orthorhombic La₃SnSb₂ [#71], neutral tin monovacancy (VSn), 30-atom cell, chemical potentials of the pure elements by DFT (PBEsol) => defect formation enthalpy ΔHf 1.31 eV
rhombohedral In₆AlSb₇ [#146], neutral antimony monovacancy (VSb) (site 3 of 3), 42-atom cell, chemical potentials of the pure elements by r2SCAN meta-GGA (remark: doubtful) => defect formation enthalpy ΔHf 2.97 eV
LaY3Ni8 [Cm], neutral Ni vacancy (site 1 of 4), 36-atom cell, from the pure elements by r2SCAN meta-GGA => defect formation enthalpy ΔHf 1.52 eV
triclinic TiMo₃Se₅Te₃ [#1], neutral interstitial selenium (Seᵢ), 24-atom cell, chemical potentials of the pure elements by SevenNet-0 (machine-learned potential) (remark: doubtful: it includes the strain energy of another functional's geometry) => defect formation enthalpy ΔHf 2.04 eV
cubic AgCu₂ [#227], neutral copper monovacancy (VCu), Ag-rich environment, 24 atoms per supercell by BEEF-vdW => defect formation enthalpy ΔHf 0.83 eV
hexagonal Zr₄SnPN₂ [#187], neutral oxygen interstitial (Oᵢ), 32-atom cell, chemical potentials of the pure elements by N12 (remark: doubtful: it includes the strain energy of another functional's geometry) => defect formation enthalpy ΔHf -2.35 eV
tetragonal MgZnS₂ [#115], neutral helium interstitial (Heᵢ), +1.5% biaxial (001) strain, 32-atom supercell, elemental reference states by GAM => defect formation enthalpy ΔHf 0.70 eV
trigonal CdZn₂S₂Te [#156], neutral tellurium monovacancy (VTe), 24-atom cell, chemical potentials of the pure elements by DFT (PBEsol) => defect formation enthalpy ΔHf 2.86 eV
BaCaAu2As2 [P-3m1], neutral Ca-on-Ba antisite, 24-atom cell, from the pure elements by DFT (PBEsol) => defect formation enthalpy ΔHf 0.51 eV
Bi2Se3 [P-1], neutral Cu interstitial, 30-atom cell, Bi-rich by DFT-LDA (remark: doubtful: it includes the strain energy of another functional's geometry) => defect formation enthalpy ΔHf 0.57 eV
tetragonal Rb₂PdAgF₆ [#139], neutral interstitial rubidium (Rbᵢ), 30-atom cell, chemical potentials of the pure elements by HSE06 hybrid DFT (remark: doubtful: it includes the strain energy of another functional's geometry) => defect formation enthalpy ΔHf -0.39 eV
orthorhombic Ba₂Au₃Ge [#25], neutral barium monovacancy (VBa) (next to 8 Au and 4 Ge), 24-atom cell, chemical potentials of the pure elements by MACE-MPA-0 (machine-learned potential) => defect formation enthalpy ΔHf 2.95 eV
Cd8Se7Te [Pm], neutral Se-on-Cd antisite (site 5 of 6), 32-atom cell, from the pure elements by r²SCAN+SOC (remark: doubtful: it includes the strain energy of another functional's geometry) => defect formation enthalpy ΔHf 3.12 eV
rhombohedral InGa₃Al₄P₈ [#160], neutral phosphorus monovacancy (VP) (site 8 of 8), 48-atom cell, chemical potentials of the pure elements by r²SCAN+rVV10 => defect formation enthalpy ΔHf 2.41 eV
orthorhombic NbMo₅PtAg [#25], neutral molybdenum antisite on the silver site (MoAg), 32-atom cell, chemical potentials of the pure elements by r2SCAN meta-GGA => defect formation enthalpy ΔHf -1.53 eV
Sc3ZnAl3Ge2 [P31m], neutral Ge vacancy, 27-atom cell, from the pure elements by PET-OMAD-S (machine-learned potential) => defect formation enthalpy ΔHf 2.25 eV
orthorhombic Ga₃NAs₂ [#25], neutral arsenic antisite on the gallium site (AsGa) (site 1 of 4), 24-atom cell, chemical potentials of the pure elements by HSE06 hybrid DFT (remark: doubtful: it includes the strain energy of another functional's geometry) => defect formation enthalpy ΔHf 1.56 eV
hexagonal MgPdGa [#187], neutral magnesium antisite on the gallium site (MgGa), 36-atom cell, chemical potentials of the pure elements by DFT (PBEsol) => defect formation enthalpy ΔHf 0.36 eV
tetragonal Ta₂VW₃ [#123], neutral vanadium antisite on the tantalum site, 24-atom cell, chemical potentials of the pure elements by MS-B86bl (remark: doubtful: it includes the strain energy of another functional's geometry) => defect formation enthalpy ΔHf 0.20 eV
tetragonal ScTi₂Ga₄ [#139], neutral gallium monovacancy (VGa), 28-atom cell, chemical potentials of the pure elements by DFT-LDA (remark: doubtful: it includes the strain energy of another functional's geometry) => defect formation enthalpy ΔHf 2.63 eV
ZnGaNO [Pmc21], neutral Ga-on-Zn antisite, 32-atom cell, from the pure elements by HSE06 hybrid DFT (remark: doubtful: it includes the strain energy of another functional's geometry) => defect formation enthalpy ΔHf 0.87 eV
cubic Sc₄CdZnO₈ [#216], neutral interstitial oxygen (Oᵢ), 28-atom cell, chemical potentials of the pure elements by DFT (PBEsol) => defect formation enthalpy ΔHf 1.28 eV
Na3FeF6 [P21/c], neutral F vacancy (site 1 of 3), 40-atom cell, from the pure elements by r2SCAN meta-GGA => defect formation enthalpy ΔHf 4.68 eV
V6PtGa [Pm-3], neutral Pt vacancy, 32-atom cell, from the pure elements by PET-OMAD-S (machine-learned potential) => defect formation enthalpy ΔHf 4.78 eV